First-principles data

With DFT-HSE06, we obtain for tetragonal Na2KPO4 (space group #114) a calculated least direct gap of 5.93 eV.
Calculations on rhombohedral ScMoB2O6 (space group #148) (temperature: 300) with DFT-r2SCAN (remark: without scattering by spins) yield a lattice thermal conductivity in its best direction at 300 K by the Boltzmann equation in r2SCAN of 22.72 W/(m K), a mean lattice thermal conductivity with one isotope of each element at 300 K by the Boltzmann equation in r2SCAN of 21.84 W/(m K), a lattice thermal conductivity along a at 300 K by the Boltzmann equation in r2SCAN of 22.72 W/(m K), a lattice thermal conductivity along b at 300 K by the Boltzmann equation in r2SCAN of 22.72 W/(m K) and a lattice thermal conductivity along c at 300 K by the Boltzmann equation in r2SCAN of 17.71 W/(m K).
With DFT-HSE06, we obtain for trigonal Ba8Bi3C6H6Te3I4F15 (space group #143) (remark: without spin-orbit coupling) a calculated band gap of 0.2 eV.
Calculations on rhombohedral GaZnYCaAs2O2 (space group #160) with HSE06 with spin-orbit coupling where it matters, at 300 K yield a density-of-states mass of the electrons in HSE06 of 0.48 mₑ.
With B3LYP, we obtain for tetragonal AlAg2BO4 (space group #82) a formation energy of -1.9 eV/atom.
Calculations on tetragonal Lu5CN4 (space group #139) with DFT-r2SCAN yield a bulk modulus of 175 GPa.
With DFT-r2SCAN, we obtain for MgPtH (space group P4/mmm) a density of 10.53 g/cm³, an energy above competing phases of 65 meV/atom, a cohesive energy of 3.80 eV/atom and a states at Fermi level of 0.20 per eV per atom.
With DFT-r2SCAN, we obtain for Ba3Ta2O5N2 (space group Cmc21) (gap: own, wavelength: 589, thickness: 500) a calculated height of the onset of absorption above the band gap of 0.00 eV, a calculated Kane energy of the transition across the least direct gap of 1.24 eV, a refractive index at 589 nm of 2.44 and a birefringence at 589 nm of 0.360.
Calculations on β-TiCl3 with r2SCAN+U+rVV10 yield a largest atomic moment of 0.73 μB, a magnetisation of 0.00 T and a lead of parallel spins over the best other order of -187 meV per magnetic atom.
Calculations on orthorhombic BeBa2Te3 (space group #62) with Meep, on r2SCAN with the gap of HSE06 yield an efficiency of a flat lens's zone at 532 nm of 73 %.
With r2SCAN+U, we obtain for rhombohedral GaCo4LiO8 (space group #166) a bulk modulus of 202 GPa.
Calculations on monoclinic AuNaS (space group #12) with DFT-r2SCAN yield a formation energy of -0.8 eV/atom.
Calculations on the (20-25) rhombohedral ScPb2SbO6 surface (space group #146) with DFT-r2SCAN (remark: may be polar) yield a surface energy of 1.2 J/m2.
With DFT-r2SCAN, we obtain for Pd2Ag11Zn7 (space group P4/mmm) a phonon-limited resistivity at 300 K along the best direction in r2SCAN of 8.12 μΩ cm, a ratio of the highest to the lowest resistivity by direction in r2SCAN of 1.06, a phonon-limited resistivity at 77 K by Ziman's formula in r2SCAN of 1.74 μΩ cm, a rise of the phonon-limited resistivity with temperature at 300 K in r2SCAN of 0.345 % per K, a Drude lifetime of the electrons at 300 K in r2SCAN of 11.4 fs and a plasma energy in r2SCAN of 7.13 eV.
With DFT-HSE06, we obtain for tetragonal AuNaO2 (space group #141) a calculated least direct gap of 3.07 eV.
Calculations on orthorhombic GePS (space group #52) with HSE06+D3 yield a lattice thermal conductivity along a at 300 K by the Boltzmann equation in HSE06 of 9.09 W/(m K), a lattice thermal conductivity along b at 300 K by the Boltzmann equation in HSE06 of 10.27 W/(m K), a lattice thermal conductivity along c at 300 K by the Boltzmann equation in HSE06 of 1.57 W/(m K), a share of the heat-carrying phonons' scattering that is by four-phonon collisions at 300 K by the Boltzmann equation in HSE06 of 12.3 %, a lattice thermal conductivity in its best direction at 300 K by the Boltzmann equation in HSE06 of 10.27 W/(m K) and a free path beyond which half of the heat is carried at 300 K by the Boltzmann equation in HSE06 of 58.9 nm.
With DFT-r2SCAN, we obtain for cubic Ni4Co25 (space group #217) a net magnetic moment of 1.7 μB/atom.
Calculations on the (21-1) triclinic Re2TlKO8 surface (space group #2) with DFT-r2SCAN yield a surface energy of 0.2 J/m2.
Calculations on TiCu3 (space group P4/nmm) with DFT-r2SCAN yield a volume of 13 Å³/atom.
Calculations on rhombohedral NaSbSe2 (space group #166) with G0W0 from r2SCAN (with r2SCAN's spin-orbit coupling added) yield a calculated least direct gap by G0W0 with spin-orbit coupling of 1.44 eV and a calculated excess of the least direct gap over the band gap by G0W0 with spin-orbit coupling of 0.25 eV.
Calculations on rhombohedral Cr2S3O12 (space group #148) with r2SCAN+U yield a shear modulus of 45 GPa and a Young's modulus of 110 GPa.
Calculations on orthorhombic Bi4AlGaCs4 (space group #62) with DFT-r2SCAN yield a calculated band gap of 1.1 eV.
With DFT-r2SCAN, we obtain for trigonal Ta2Li2TeSe3 (space group #156) a bulk modulus of 69 GPa.
With AMSET without the carriers' screening of phonons (r2SCAN's bands fitted to HSE06's, with spin-orbit coupling), we obtain for cubic Hg3Sr3Sb4 (space group #220) (temperature: 300, bands: hse06, carriers: electrons, doping: 19) a Seebeck coefficient with 10¹⁹ electrons per cm³ at 300 K by AMSET of -215 μV/K, a peak power factor with electrons at 300 K by AMSET of 49.9 μW/(cm K²), a peak power factor with electrons at 300 K by AMSET along the best axis of 49.9 μW/(cm K²), a ratio of the best axis's peak power factor with electrons at 300 K by AMSET to the worst axis's at that doping of 1.0 and a peak figure of merit with electrons at 300 K for an assumed lattice of 0.81.